Simulation summary

GaAl3P4 (P-43m), interstitial N, an ordered alloy by r2SCAN (remark: this charge state isn't settled) -> Bader charge of the N atom (defect charge +1) -2.22 e